With DFT (PBE), we obtain for La9Pd4Pt2 [P1, triclinic] (remark: doubtful: it includes the strain energy of another functional's geometry) an energy relative to the composition-weighted average of La3Pt2 and La3Pd2 in their R-3 forms of -1.701 meV/atom.